{"formula": "BaNiO3", "sg": "P63mc", "case": "Rb_Ba center, substituted fraction x = 1/6", "xc": "OFR2", "remark": "doubtful", "substitution energy [eV]": 4.4}